First-principles data

r²SCAN predicts that RbK2Cu3P2 [R-3m, #166] has a second-order elastic constant C13 of 22.25 GPa, a second-order elastic constant C33 of 54.51 GPa, a second-order elastic constant C44 of 19.40 GPa, a Poisson's ratio (Voigt–Reuss–Hill average) of 0.283, a polycrystalline longitudinal sound velocity of 3.681 km s⁻¹ and a transverse elastic wave velocity in the polycrystal of 2.026 km s⁻¹. rVV10 predicts that Mn4Co3Ni [I4/mmm, #139] has a second-order elastic constant C13 of 133.7 GPa, a second-order elastic constant C33 of 281.6 GPa, a second-order elastic constant C44 of 115.3 GPa, a highest spin magnetic moment among all atomic sites of 3.035 μ_B, a MAE (positive for easy axis) of 0.003 meV atom⁻¹ and a volumetric magnetocrystalline anisotropy Kmc (positive for easy axis, negative for easy plane) of 0.036 MJ/m³. HSE gives Zr2GaB [R-3m, #166] a second-order elastic constant C13 of 81.41 GPa, a second-order elastic constant C33 of 119.1 GPa, a second-order elastic constant C44 of 70.93 GPa, a Poisson's ratio (Voigt–Reuss–Hill average) of 0.277, a polycrystalline longitudinal sound velocity of 5.483 km s⁻¹ and a transverse elastic wave velocity in the polycrystal of 3.046 km s⁻¹. r²SCAN gives LiGaS2 (lithium thiogallate) [I-42d, #122] a second-order elastic constant C13 of 42.73 GPa, a second-order elastic constant C33 of 68.03 GPa, a second-order elastic constant C44 of 36.87 GPa, a Poisson's ratio (Voigt–Reuss–Hill average) of 0.290, a polycrystalline longitudinal sound velocity of 5.253 km s⁻¹ and a transverse elastic wave velocity in the polycrystal of 2.854 km s⁻¹. rev-vdW-DF2 gives PoBiBr [P3m1, #156] a second-order elastic constant C13 of 16.69 GPa, a second-order elastic constant C33 of 31.87 GPa, a second-order elastic constant C44 of 13.97 GPa, a median ħω of optical transitions of 2.807 eV and a Poisson's ratio (Voigt–Reuss–Hill average) of 0.276. r²SCAN predicts that HfNbAg [I4mm, #107] has a second-order elastic constant C13 of 101.1 GPa, a second-order elastic constant C33 of 195.4 GPa, a second-order elastic constant C44 of 45.88 GPa, a Poisson's ratio (Voigt–Reuss–Hill average) of 0.384, a polycrystalline longitudinal sound velocity of 3.968 km s⁻¹ and a transverse elastic wave velocity in the polycrystal of 1.723 km s⁻¹. GGA-PBEsol predicts that MnCo2Ni [P4/mmm, #123] (remark: not the ground state; doubtful) has a second-order elastic constant C13 of 211.4 GPa, a second-order elastic constant C33 of 412.6 GPa, a second-order elastic constant C44 of 195.4 GPa, a Poisson's ratio (Voigt–Reuss–Hill average) of 0.271, a polycrystalline longitudinal sound velocity of 7.077 km s⁻¹ and a transverse elastic wave velocity in the polycrystal of 3.969 km s⁻¹. r²SCAN gives HfTa2Fe3 [P4/mmm, #123] (with the lattice vectors of NbTa2Fe3) a second-order elastic constant C13 of 133.7 GPa, a second-order elastic constant C33 of 344.7 GPa, a second-order elastic constant C44 of 80.11 GPa, a highest spin magnetic moment among all atomic sites of 1.451 μ_B, a Poisson's ratio (Voigt–Reuss–Hill average) of 0.309 and a polycrystalline longitudinal sound velocity of 4.909 km s⁻¹.